First-principles data

Hf3RuZn2 intermetallic (space group P4/mmm), (110) surface plane, 4.6 Å film
functional: GGA-PBEsol
D(E) averaged from about 0.2 eV below to about 0.2 eV above EF: 1.494 states/eV per atom